Relaxed structures from a DFT study of Cu substituting for Si at the coincidence interface of tetragonal MoSi2(110) with Ta-terminated WC-type TaN(0001)

They can include metastable forms and reference structures, such as a clean host or a free molecule. Learned potentials proposed many of the starting structures, and made any amorphous part.

A periodic cell (CuMo24N27Si47Ta36), relaxed in r2SCAN with the first 30 atoms held:
135
Lattice="9.0347 0 0 4.4959 7.8367 0 -0.1181 0.2051 24.6637" pbc="T T T"
Si 6.396 1.415 0.064
Si 6.456 6.654 0.063
N 3.025 5.264 20.648
N 9.002 5.301 20.585
N 1.533 2.676 20.651
N 4.552 2.669 20.668
N 7.564 2.652 20.658
N 6.036 5.262 20.691
N 4.522 7.891 20.704
N 7.547 7.896 20.689
N 10.575 7.888 20.663
Ta 10.449 4.485 22.004
Ta 9.118 1.787 22.111
Ta 3.07 1.867 22.112
Ta 4.491 4.326 22.139
Ta 7.537 4.374 22.051
Ta 9.072 7.039 22.062
Ta 12.073 6.965 22.113
Ta 6.097 1.79 22.206
Ta 6.049 6.993 22.217
Si 8.618 5.545 24.273
Si 1.763 1.58 24.407
Si 4.114 2.877 24.397
Si 8.509 3.006 24.384
Si 4.082 5.661 24.409
Si 10.723 6.897 24.375
Mo 4.014 0.326 24.519
Mo 8.524 0.362 24.508
Mo 10.94 4.186 24.495
Mo 6.291 4.3 24.497
Si 9.828 3.39 2.04
Mo 9.806 5.989 2.045
Si 0.769 0.779 2.083
Si 5.267 0.757 2.15
Mo 3.037 2.071 2.073
Mo 7.563 2.098 2.084
Si 5.292 3.397 2.087
Si 3.029 4.685 2.062
Si 7.549 4.694 2.075
Mo 5.269 5.999 2.096
Si 12.05 7.307 2.084
Si 7.558 7.314 2.153
Mo 8.685 0.115 4.336
Mo 6.415 4.029 4.343
Mo 10.934 4.028 4.331
Si 8.681 5.333 4.347
Si 10.917 6.63 4.343
Mo 4.167 0.109 4.353
Si 1.916 1.43 4.354
Si 6.44 1.429 4.371
Si 4.139 2.717 4.353
Si 8.675 2.723 4.376
Si 4.158 5.339 4.373
Si 6.392 6.632 4.381
Mo 9.814 5.994 6.541
Si 5.273 0.748 6.643
Si 0.771 0.75 6.617
Mo 7.549 2.049 6.61
Mo 3.026 2.052 6.609
Si 5.29 3.367 6.608
Si 3.006 4.656 6.636
Mo 5.273 5.981 6.611
Si 12.059 7.286 6.615
Si 9.809 3.391 6.655
Si 7.543 4.672 6.685
Si 7.555 7.276 6.663
Cu 8.656 5.318 8.806
Si 10.795 6.548 8.826
Mo 8.69 0.087 8.874
Mo 4.138 0.161 8.943
Si 1.894 1.402 8.932
Si 6.42 1.371 8.885
Si 4.14 2.705 8.923
Si 8.647 2.764 8.895
Mo 6.333 3.952 8.865
Mo 10.97 3.971 8.91
Si 4.141 5.323 8.885
Si 6.454 6.563 8.9
Si 7.608 4.7 10.774
Si 12.003 7.232 10.876
Mo 7.548 1.996 11.139
Mo 5.306 5.926 11.147
Si 0.768 0.664 11.204
Si 5.293 0.663 11.225
Mo 3.014 2.151 11.169
Si 5.395 3.351 11.214
Si 9.737 3.377 11.21
Si 3.008 4.727 11.214
Mo 9.807 5.948 11.188
Si 7.57 7.245 11.273
Ta 7.541 4.452 13.355
Ta 12.109 7.109 13.412
Ta 6.013 1.838 13.505
Ta 9.1 1.849 13.502
Ta 4.462 4.423 13.483
Ta 10.641 4.416 13.512
Ta 6.028 7.078 13.542
Ta 9.075 7.067 13.556
Ta 3.062 1.729 13.663
N 7.561 2.688 14.904
N 6.035 5.31 14.911
N 9.072 5.307 14.923
N 1.536 2.695 14.983
N 4.554 2.702 14.989
N 3.046 5.301 14.953
N 4.534 7.928 14.966
N 7.542 7.862 15.04
N 10.569 7.933 14.959
Ta 7.552 4.426 16.328
Ta 3.043 1.805 16.419
Ta 6.059 1.818 16.378
Ta 9.066 1.819 16.376
Ta 4.545 4.429 16.371
Ta 10.563 4.428 16.364
Ta 6.038 7.029 16.398
Ta 9.055 7.029 16.388
Ta 12.067 7.044 16.358
N 1.53 2.677 17.814
N 4.555 2.678 17.828
N 7.554 2.678 17.8
N 3.036 5.298 17.798
N 6.043 5.291 17.807
N 9.046 5.287 17.785
N 4.529 7.899 17.817
N 7.535 7.896 17.834
N 10.565 7.907 17.81
Ta 9.067 1.799 19.244
Ta 7.542 4.415 19.212
Ta 10.553 4.417 19.213
Ta 9.044 7.031 19.23
Ta 12.064 7.022 19.242
Ta 3.04 1.799 19.262
Ta 6.06 1.798 19.26
Ta 4.539 4.415 19.251
Ta 6.035 7.025 19.276

A slab (CuMo24N27Si47Ta36), relaxed in r2SCAN with the first 30 atoms held:
135
Lattice="9.0347 0 0 4.4959 7.8367 0 0 0 35.28" pbc="T T F"
N 6.079 0.051 13.647
N 7.564 2.652 13.641
N 10.568 2.676 13.634
N 3.025 5.264 13.631
N 9.002 5.301 13.569
N 3.051 0.059 13.673
N 9.061 0.054 13.688
N 4.552 2.669 13.652
N 6.036 5.262 13.674
Ta 7.537 4.374 15.035
Ta 10.449 4.485 14.988
Ta 9.072 7.039 15.046
Ta 9.118 1.787 15.095
Ta 3.07 1.867 15.096
Ta 4.491 4.326 15.123
Ta 12.073 6.965 15.097
Ta 6.097 1.79 15.19
Ta 6.049 6.993 15.201
Si 8.618 5.545 17.257
Si 1.763 1.58 17.391
Si 4.114 2.877 17.381
Si 8.509 3.006 17.367
Si 4.082 5.661 17.393
Si 10.723 6.897 17.359
Mo 4.014 0.326 17.503
Mo 8.524 0.362 17.492
Mo 10.94 4.186 17.479
Mo 6.291 4.3 17.481
Si 6.278 1.62 17.712
Si 6.337 6.859 17.71
Cu 3.041 0.063 4.625
Ta 3.038 1.839 6.502
Ta 6.053 1.799 6.5
Ta 9.056 1.798 6.499
Ta 4.534 4.41 6.514
Ta 7.546 4.402 6.496
Ta 10.562 4.409 6.507
Ta 5.998 7 6.502
Ta 9.083 7 6.496
Ta 12.059 7.018 6.513
N 3.039 0.054 7.954
N 6.063 0.056 7.972
N 9.057 0.055 7.975
N 4.546 2.673 7.976
N 7.552 2.665 7.961
N 10.558 2.671 7.971
N 3.029 5.28 7.976
N 6.033 5.272 7.974
N 9.053 5.27 7.965
Ta 3.037 1.793 9.36
Ta 6.049 1.794 9.363
Ta 9.06 1.794 9.36
Ta 4.536 4.407 9.368
Ta 7.545 4.407 9.352
Ta 10.558 4.407 9.355
Ta 6.035 7.021 9.366
Ta 9.043 7.022 9.351
Ta 12.058 7.021 9.367
N 0.036 0.051 10.81
N 3.035 0.054 10.802
N 6.055 0.06 10.803
N 1.53 2.66 10.796
N 4.545 2.662 10.811
N 7.548 2.659 10.8
N 3.031 5.279 10.801
N 6.035 5.285 10.806
N 9.046 5.281 10.782
Ta 3.037 1.793 12.236
Ta 6.056 1.791 12.247
Ta 9.066 1.792 12.231
Ta 4.535 4.407 12.241
Ta 7.538 4.409 12.208
Ta 10.551 4.409 12.2
Ta 9.039 7.026 12.211
Ta 12.061 7.015 12.233
Ta 6.034 7.02 12.258
Si 0.652 0.995 19.724
Mo 2.922 2.288 19.721
Mo 7.447 2.316 19.729
Si 5.174 3.614 19.727
Si 9.711 3.607 19.681
Si 2.914 4.903 19.705
Si 7.435 4.912 19.718
Mo 5.152 6.216 19.743
Mo 9.691 6.206 19.695
Si 11.933 7.522 19.731
Si 5.151 0.975 19.791
Si 7.442 7.531 19.794
Mo 4.053 0.333 21.994
Mo 8.566 0.339 21.984
Si 1.799 1.656 21.993
Si 6.321 1.655 22.01
Si 4.03 2.946 21.994
Si 8.562 2.951 22.006
Mo 6.302 4.26 21.982
Mo 10.818 4.259 21.973
Si 4.042 5.566 22.017
Si 8.571 5.564 21.997
Si 6.277 6.861 22.014
Si 10.797 6.855 21.991
Mo 2.912 2.303 24.237
Mo 7.439 2.301 24.232
Mo 9.685 6.208 24.238
Si 0.66 0.99 24.271
Si 5.166 0.983 24.285
Si 5.179 3.608 24.259
Si 9.703 3.611 24.262
Si 2.9 4.903 24.268
Si 7.424 4.909 24.27
Mo 5.168 6.218 24.255
Si 7.427 7.525 24.268
Si 11.944 7.525 24.258
Mo 8.562 0.341 26.483
Mo 4.077 0.353 26.454
Si 6.313 1.648 26.515
Si 4.023 2.94 26.55
Si 8.559 2.949 26.52
Mo 6.299 4.249 26.483
Mo 10.819 4.257 26.495
Si 1.819 1.621 26.576
Si 4.062 5.577 26.551
Si 8.549 5.599 26.576
Si 6.297 6.872 26.59
Si 10.79 6.855 26.55
Mo 7.416 2.286 28.642
Si 5.156 0.978 28.718
Mo 2.894 2.311 28.719
Si 5.208 3.596 28.75
Si 2.897 4.902 28.735
Mo 5.175 6.221 28.709
Mo 9.683 6.189 28.719
Si 11.948 7.556 28.75
Si 0.604 1.006 28.783
Si 9.663 3.588 28.752
Si 7.411 4.852 28.784

A slab (CuMo24N27Si47Ta36), relaxed in r2SCAN with the first 30 atoms held:
135
Lattice="9.0347 0 0 4.4959 7.8367 0 0 0 35.28" pbc="T T F"
N 6.079 0.051 13.647
N 7.564 2.652 13.641
N 10.568 2.676 13.634
N 3.025 5.264 13.631
N 9.002 5.301 13.569
N 3.051 0.059 13.673
N 9.061 0.054 13.688
N 4.552 2.669 13.652
N 6.036 5.262 13.674
Ta 7.537 4.374 15.035
Ta 10.449 4.485 14.988
Ta 9.072 7.039 15.046
Ta 9.118 1.787 15.095
Ta 3.07 1.867 15.096
Ta 4.491 4.326 15.123
Ta 12.073 6.965 15.097
Ta 6.097 1.79 15.19
Ta 6.049 6.993 15.201
Si 8.618 5.545 17.257
Si 1.763 1.58 17.391
Si 4.114 2.877 17.381
Si 8.509 3.006 17.367
Si 4.082 5.661 17.393
Si 10.723 6.897 17.359
Mo 4.014 0.326 17.503
Mo 8.524 0.362 17.492
Mo 10.94 4.186 17.479
Mo 6.291 4.3 17.481
Si 6.278 1.62 17.712
Si 6.337 6.859 17.71
Cu 1.532 0.921 4.649
Ta 3.084 1.822 6.495
Ta 6.048 1.802 6.519
Ta 9.013 1.822 6.493
Ta 4.542 4.404 6.519
Ta 7.54 4.404 6.514
Ta 10.56 4.421 6.495
Ta 6.034 6.966 6.497
Ta 9.057 7.014 6.497
Ta 12.047 7.014 6.5
N 9.061 0.05 7.959
N 3.044 0.051 7.958
N 6.054 0.052 7.969
N 4.553 2.673 7.985
N 7.539 2.672 7.981
N 10.563 2.669 7.954
N 6.037 5.265 7.983
N 9.052 5.28 7.963
N 12.061 5.28 7.968
Ta 10.559 4.405 9.349
Ta 3.035 1.794 9.357
Ta 6.049 1.793 9.371
Ta 9.061 1.793 9.355
Ta 4.534 4.408 9.37
Ta 7.546 4.408 9.361
Ta 6.033 7.022 9.363
Ta 9.044 7.022 9.354
Ta 12.059 7.021 9.361
N 0.035 0.051 10.806
N 3.034 0.054 10.803
N 6.056 0.058 10.803
N 1.53 2.66 10.792
N 4.544 2.662 10.813
N 7.55 2.658 10.803
N 3.03 5.279 10.797
N 6.034 5.286 10.808
N 9.047 5.281 10.783
Ta 3.037 1.793 12.236
Ta 6.055 1.791 12.249
Ta 9.066 1.792 12.229
Ta 4.535 4.407 12.241
Ta 7.539 4.409 12.21
Ta 10.551 4.409 12.199
Ta 9.039 7.026 12.212
Ta 12.061 7.015 12.231
Ta 6.034 7.02 12.258
Si 0.654 0.996 19.724
Mo 2.923 2.288 19.721
Mo 7.448 2.316 19.729
Si 5.176 3.615 19.727
Si 9.712 3.608 19.682
Si 2.915 4.904 19.704
Si 7.436 4.913 19.718
Mo 5.153 6.217 19.743
Mo 9.692 6.207 19.695
Si 11.934 7.523 19.732
Si 5.152 0.976 19.791
Si 7.443 7.532 19.794
Mo 4.056 0.335 21.994
Mo 8.568 0.341 21.984
Si 1.801 1.657 21.993
Si 6.323 1.656 22.01
Si 4.032 2.948 21.994
Si 8.564 2.953 22.005
Mo 6.304 4.262 21.982
Mo 10.821 4.261 21.973
Si 4.045 5.568 22.017
Si 8.574 5.565 21.997
Si 6.279 6.863 22.014
Si 10.8 6.857 21.991
Mo 2.915 2.305 24.237
Mo 7.443 2.303 24.232
Mo 9.689 6.21 24.238
Si 0.663 0.992 24.271
Si 5.169 0.985 24.285
Si 5.182 3.61 24.259
Si 9.706 3.613 24.261
Si 2.903 4.906 24.268
Si 7.428 4.911 24.27
Mo 5.172 6.22 24.255
Si 7.431 7.528 24.269
Si 11.947 7.528 24.258
Mo 8.566 0.344 26.483
Mo 4.081 0.356 26.453
Si 6.317 1.65 26.515
Si 4.027 2.943 26.55
Si 8.563 2.951 26.519
Mo 6.303 4.252 26.483
Mo 10.823 4.26 26.496
Si 10.794 6.858 26.55
Si 1.823 1.624 26.576
Si 4.067 5.58 26.551
Si 8.553 5.602 26.576
Si 6.301 6.874 26.59
Mo 7.42 2.289 28.642
Si 5.161 0.981 28.718
Mo 2.898 2.313 28.719
Si 5.212 3.598 28.749
Si 2.901 4.905 28.735
Mo 5.179 6.224 28.709
Mo 9.686 6.191 28.719
Si 11.952 7.559 28.75
Si 0.608 1.009 28.784
Si 9.667 3.591 28.752
Si 7.415 4.855 28.784

A slab (CuMo24N27Si47Ta36), relaxed in r2SCAN with the first 30 atoms held:
135
Lattice="9.0347 0 0 4.4959 7.8367 0 0 0 35.28" pbc="T T F"
N 6.079 0.051 13.647
N 7.564 2.652 13.641
N 10.568 2.676 13.634
N 3.025 5.264 13.631
N 9.002 5.301 13.569
N 3.051 0.059 13.673
N 9.061 0.054 13.688
N 4.552 2.669 13.652
N 6.036 5.262 13.674
Ta 7.537 4.374 15.035
Ta 10.449 4.485 14.988
Ta 9.072 7.039 15.046
Ta 9.118 1.787 15.095
Ta 3.07 1.867 15.096
Ta 4.491 4.326 15.123
Ta 12.073 6.965 15.097
Ta 6.097 1.79 15.19
Ta 6.049 6.993 15.201
Si 8.618 5.545 17.257
Si 1.763 1.58 17.391
Si 4.114 2.877 17.381
Si 8.509 3.006 17.367
Si 4.082 5.661 17.393
Si 10.723 6.897 17.359
Mo 4.014 0.326 17.503
Mo 8.524 0.362 17.492
Mo 10.94 4.186 17.479
Mo 6.291 4.3 17.481
Si 6.278 1.62 17.712
Si 6.337 6.859 17.71
Ta 3.038 1.795 6.507
Ta 6.049 1.796 6.507
Ta 9.061 1.794 6.506
Ta 4.537 4.407 6.508
Ta 7.546 4.407 6.502
Ta 10.56 4.407 6.5
Ta 6.034 7.02 6.509
Ta 9.046 7.021 6.503
Ta 12.059 7.02 6.506
N 0.031 0.053 7.975
N 3.039 0.054 7.974
N 6.055 0.055 7.971
N 1.529 2.663 7.97
N 4.541 2.665 7.975
N 7.551 2.664 7.971
N 3.03 5.279 7.97
N 6.037 5.28 7.973
N 9.05 5.279 7.965
Ta 10.559 4.407 9.349
Ta 3.037 1.794 9.363
Ta 6.049 1.794 9.364
Ta 9.06 1.793 9.361
Ta 4.535 4.407 9.363
Ta 7.545 4.407 9.353
Ta 6.033 7.02 9.369
Ta 9.045 7.021 9.354
Ta 12.058 7.02 9.361
N 0.035 0.051 10.81
N 3.035 0.054 10.807
N 6.056 0.059 10.803
N 1.53 2.661 10.796
N 4.545 2.662 10.811
N 7.548 2.659 10.801
N 3.031 5.278 10.796
N 6.034 5.284 10.806
N 9.046 5.28 10.782
Ta 3.037 1.793 12.238
Ta 6.055 1.791 12.248
Ta 9.066 1.792 12.231
Ta 4.535 4.407 12.24
Ta 7.538 4.409 12.208
Ta 10.551 4.409 12.199
Ta 9.039 7.026 12.212
Ta 12.061 7.015 12.232
Ta 6.034 7.02 12.259
Si 0.653 0.996 19.723
Mo 2.922 2.288 19.723
Mo 7.447 2.316 19.73
Si 5.176 3.614 19.726
Si 9.712 3.608 19.681
Si 2.914 4.904 19.704
Si 7.436 4.913 19.717
Mo 5.153 6.217 19.744
Mo 9.692 6.207 19.698
Si 11.934 7.523 19.73
Si 5.151 0.976 19.791
Si 7.443 7.532 19.794
Mo 4.055 0.335 21.998
Mo 8.567 0.341 21.985
Si 1.8 1.657 21.992
Si 6.323 1.656 22.011
Si 4.032 2.947 21.992
Si 8.562 2.951 22.006
Mo 6.303 4.261 21.983
Mo 10.819 4.26 21.975
Si 4.045 5.568 22.016
Si 8.573 5.565 21.995
Si 6.278 6.863 22.013
Si 10.799 6.857 21.989
Mo 2.917 2.301 24.24
Mo 7.44 2.301 24.24
Mo 9.686 6.215 24.241
Si 0.659 0.989 24.268
Si 5.172 0.987 24.285
Si 5.183 3.611 24.256
Si 9.703 3.612 24.259
Si 2.901 4.905 24.26
Si 7.423 4.91 24.268
Mo 5.168 6.218 24.254
Si 7.428 7.527 24.274
Si 11.947 7.529 24.256
Mo 8.57 0.342 26.491
Mo 4.074 0.352 26.47
Si 6.318 1.651 26.541
Si 4.029 2.946 26.546
Si 8.55 2.944 26.53
Mo 6.303 4.256 26.492
Mo 10.819 4.258 26.485
Si 4.058 5.575 26.536
Si 10.797 6.858 26.546
Si 1.823 1.645 26.555
Si 8.572 5.592 26.555
Si 6.295 6.871 26.605
Si 0.671 0.961 28.748
Mo 2.901 2.342 28.718
Mo 7.431 2.296 28.68
Si 9.681 3.599 28.742
Si 2.895 4.902 28.738
Si 7.405 4.933 28.748
Mo 5.14 6.202 28.715
Mo 9.713 6.181 28.718
Si 5.097 0.944 28.767
Si 5.212 3.603 28.757
Si 11.956 7.558 28.757
Cu 7.428 7.527 28.98
